DFT results

When C substituting for O (next to 1 Li and 2 Os) in LiOs2AgO6 [R32] (1 in 24) is calculated with PBEsol, the a-axis lattice constant is 5.299 Å, the lattice parameter c is 13.19 Å, the mean dopant–neighbour distance over the 3 closest atoms is 2.068 Å and the ΔV$_{atom}$/V$_{atom}$ is 0.896 %.

When WN2 [P63/mmc] is calculated with PBEsol, the a-axis lattice constant is 2.905 Å, the lattice parameter c is 7.750 Å, the density is 12.42 g/cm3, the average nearest-neighbor distance is 1.626 Å and the separation of the closest pair of atoms is 1.397 Å. In experiments on WN2 (phase not stated), the density is 7.7 g/cm³ (298 K).

We ran rev-vdW-DF2 on Ta substituting for W in WMoSe4 [P-6m2] (1 in 4) and found that its a-axis lattice constant is 3.326 Å, its lattice parameter c is 12.93 Å, its mean dopant–neighbour distance over the 6 closest atoms is 2.574 Å and its ΔV$_{atom}$/V$_{atom}$ is 0.383 %.

When ordered Cd$_{0.5}$Zn$_{0.5}$Cl$_{2}$ [P2/m, monoclinic] is calculated with PBE+D3(BJ), the a-axis lattice constant is 6.210 Å, the unit cell dimension b is 3.701 Å, the lattice parameter c is 6.457 Å, the density is 3.798 g/cm3, the average nearest-neighbor distance is 2.509 Å and the interaxial angle β in the conventional cell is 109.7 deg.